compound  symmetry  case  functional  remark  energy of substitution [eV]
SnGa5Ti4  P4/m  substitutional Ge on the Ga site (Ge_Ga) (next to 5 Ga, 1 Sn and 6 Ti), 1 out of 15  SOGGA11  doubtful: it includes the strain energy of another functional's geometry  -0.15
eta-Cu2Ti4O  -  substitutional Nb on the Cu site (Nb_Cu), 1 out of 8  PBEsol  -  1.11